At the optB86b-vdW level, ordered TiSnTe0.5S1.5Se2 in P1 (remark: doubtful) shows a harmonic mean of the directional hole effective masses of 0.782 m_0. At the r2SCAN+rVV10 level, Hf4Ir4BiSb3 in P-43m shows a harmonic mean of the directional hole effective masses of 0.248 m_0 and a formation energy referenced to the F-43m phases of HfIrSb and HfIrBi of 2.333 meV atom⁻¹. At the HLE17 level, ordered In0.5Al0.5BN2 in Pmm2 (remark: doubtful) shows a harmonic mean of the directional hole effective masses of 1.235 m_0. At the DFT-LDA level, Sc2MgO4 in R3m shows a harmonic mean of the directional hole effective masses of 1.017 m_0. According to GGA-PBEsol, CaSn2Te3 in P-3m1 has a harmonic mean of the directional hole effective masses of 0.121 m_0, an arithmetic mean of the Voigt and Reuss shear moduli of 26.22 GPa, a Hill-averaged Young's modulus of 65.73 GPa, a C11 of 76.97 GPa and a C12 of 20.78 GPa. According to optPBE-vdW, Zn6S5Te in Cm has a harmonic mean of the directional hole effective masses of 0.324 m_0. At the rVV10 level, GeC2N2S2 in P-1 (remark: doubtful) shows a harmonic mean of the directional hole effective masses of 1.356 m_0. According to TASK, RbMgCsF4 in I4mm has a harmonic mean of the directional hole effective masses of 2.223 m_0. According to GGA-PBEsol, ScCuSSe in P3m1 has a harmonic mean of the directional hole effective masses of 0.364 m_0, an arithmetic mean of the Voigt and Reuss shear moduli of 31.12 GPa, a Hill-averaged Young's modulus of 83.44 GPa, a C11 of 138.5 GPa and a C12 of 65.21 GPa. According to DFT-LDA, ordered Mg0.25Zn0.75Te0.25S0.5Se0.25 in Amm2 has a harmonic mean of the directional hole effective masses of 0.335 m_0. According to WC, HfAuAl in F-43m has a harmonic mean of the directional hole effective masses of 1.032 m_0. According to PBEsol+D3(BJ), SbPO2F6 in P-1 (remark: doubtful) has a harmonic mean of the directional hole effective masses of 8.885 m_0.